DFT results

At the RPBE//rev-vdW-DF2 level, the reaction Cu(CF3C(O)CC(CF3)O)(vtms)* → Cu(vtms)* + CF3C(O)CC(CF3)O* on Al/Cu-terminated η2-CuAl(001) (axes b < c < a) (vtms: vinyltrimethylsilane, SiC5H12) shows an activation barrier from the adsorbed reactant of 0.16 eV.
At the r²SCAN with a full core hole level, an O atom (neighbours Ga at 1.87 Å (which has 4 O), Ga at 1.90 Å (4 O), Ga at 2.03 Å (4 O); 2.38 Å from the defect) at an O vacancy (charge 0; the missing O was bonded to 1 In and 2 Ga; nearest metals Ga at 1.4 Å, In at 1.7 Å, Ga at 2.6 Å, Ga at 3.5 Å and Ga at 3.5 Å) in In-Ga-O in the amorphous phase (In:Ga at. ratio 1:5) (1 eV line broadening, absolute energy scale set by the measured peak of ZnO) (remark: such values missed their lab check; a learned potential made the glass; includes a lasting rearrangement of the glass) shows an onset of the O K-edge absorption (where the cross-section reaches 0.25 Mb) of 531.68 eV, a centroid of the O K-edge absorption (over 528 to 548 eV) of 538.45 eV, a peak energy of the O K-edge absorption (1st of 4 peaks) of 533.7 eV, a peak energy of the O K-edge absorption (2nd of 4 peaks) of 535.8 eV, a peak energy of the O K-edge absorption (3rd of 4 peaks) of 537.9 eV and a peak energy of the O K-edge absorption (4th of 4 peaks) of 544.6 eV.
According to ωB97X-D3(BJ), the gas-phase silylation RuF5 + SiHCl3 → Ru(SiCl3)F4 + HF has a Ru-F distance (reacting bond in the first reactant) of 1.83 Å, a Ru-F Mayer bond order (reacting bond in the first reactant) of 0.89, a Hirshfeld charge on the Ru in the first reactant of 1.02 e, a H-Si distance (reacting bond in the second reactant) of 1.47 Å and a H-Si Mayer bond order (reacting bond in the second reactant) of 0.94.
At the DD-r²SCAN level, Ru on In's site in bixbyite In2O3 [Ia-3] (on the In site with 6 O neighbours at a mean 2.18 Å, net spin 3 μB at charge +2 and 2 μB at charge +1) (remark: the host also self-traps holes; such barriers missed their lab check, and real ones can be far lower) shows a classical capture barrier from the configuration-coordinate curves (hole capture at charge +1) of 0.38 eV and a Marcus capture barrier (hole capture at charge +1) of 0.35 eV.
At the LAK on r²SCAN geometries level, an O atom (bonded to 1 Ga and 2 Zn; 3.71 Å from the defect) at an O vacancy (charge +2; the missing O was bonded to 1 Ga and 2 Zn; nearest metals Zn at 2.5 Å, Zn at 2.5 Å, Ga at 2.8 Å, Ga at 3.1 Å and Ga at 3.4 Å) in Ga-Zn-O in the amorphous phase (Ga:Zn at. ratio 1:1) (remark: such values missed their lab check; a learned potential made the glass; includes a lasting rearrangement of the glass) shows a quadrupole coupling C_Q of ¹⁷O of 3.93 MHz.
At the r²SCAN molecular dynamics level, a recoiling As atom in InGaAs2 (CuAu-ordered zinc blende structure, bonded to 2 Ga and 2 In, 144-atom cell at 0 K, kicked along [0.53 -1 -0.79], 57° from pointing at a bonded neighbour, on a line that passes 1.5 Å from the In atom 4.7 Å ahead, one trajectory after a recoil of 11.9 eV) shows a closest Ga-In approach in the cell of 2.61 Å and a closest In-In approach in the cell of 3.18 Å.
According to HSE06 hybrid DFT, V_Ga close to the coherent In0.5Ga0.5As/InP(001) heterointerface, In0.5Ga0.5As strained to InP (5.2 Å deep in In0.5Ga0.5As, measured from interface 1, 4-fold coordinated by As) (remark: one site in one model; one charge is only metastable; the defect moves or rebonds away from this site; not converged with the cell's size; this method missed its lab check; includes rebonding) has a mass-weighted displacement ΔQ between the charge states (+1/-3) of 23.0 amu^½ Å.
At the DFT (PBEsol) level, an ordered alloy with Ni substituting for 1 of 16 W atoms in tungsten [Im-3m] (W15Ni cell in Pm-3m, no net charge, uniaxial-stress tension in [100], other stress components zero) shows a true tensile stress (at 1% tensile strain) of 3.52 GPa, a true tensile stress (at 2.5% tensile strain) of 8.36 GPa, a true tensile stress (at 5% tensile strain) of 15.2 GPa, a true tensile stress (at 7.5% tensile strain) of 20.6 GPa, a true tensile stress (at 10% tensile strain) of 23.2 GPa and a true tensile stress (at 12.5% tensile strain) of 23.6 GPa.
At the rev-vdW-DF2 level, an individual H atom on an uncovered RuAl(110) substrate shows a distance to the nearest Ru atom (at its lowest site) of 1.81 Å, a height above the clean surface's outermost atom (at its lowest site) of 0.97 Å, a Bader charge (at its lowest site) of -0.36 e and a magnitude of its Hirshfeld spin moment (at its lowest site) of 0.00 μB.
At the r²SCAN-D4//ωB97X-D3(BJ) level, the gas-phase oxygen transfer Rh(hfac)(CO)2 + N2O → RhO(hfac)(CO)2 + N2 (hfac: hexafluoroacetylacetonate) (remark: the same calculation in ωB97M-V missed its lab check on transition metals' reaction enthalpies; a species has a lower, rearranged form) shows a reaction enthalpy at 298 K of 107.3 kJ/mol.
At the HISS level, Mg on Zn's site next to a vacancy of In in InGaZnO4 [P2/m] (with its cations ordered, on the In site with 6 O neighbours at a mean 2.19 Å, net spin 2 μB at charge -1 and 1 μB at charge -2) (remark: the same atoms are lower as another defect; such values missed their lab check) shows a relaxation energy (charge -1, from the geometry of charge -2) of 1.27 eV, a Huang Rhys factor (charge -1, from the geometry of charge -2) of 40, an effective phonon energy (charge -1, along the -1/-2 configuration coordinate) of 28 meV, a relaxation energy (charge -2, from the geometry of charge -1) of 1.38 eV, a Huang Rhys factor (charge -2, from the geometry of charge -1) of 37 and an effective phonon energy (charge -2, along the -1/-2 configuration coordinate) of 33 meV.
According to r2SCAN meta-GGA, a Ga atom (bonded to 4 O; 3.95 Å from the defect) at interstitial H (charge +1; as a hydroxyl; nearest metals Zn at 2.6 Å, Zn at 2.6 Å, Zn at 2.7 Å, Zn at 3.1 Å and Ga at 3.4 Å) in Ga-Zn-O in the amorphous phase (Ga:Zn at. ratio 1:5) (remark: such values missed their lab check; a learned potential made the glass; includes a lasting rearrangement of the glass; the sign means little, as η is near 1) has a quadrupole coupling C_Q of ⁷¹Ga of -14.7 MHz and a field-gradient asymmetry η of 0.97.